Simulation summary

We ran PBEsol on GaMg2AgSe4 (Pmn2_1) and found that its electron effective mass is 0.14 m_0.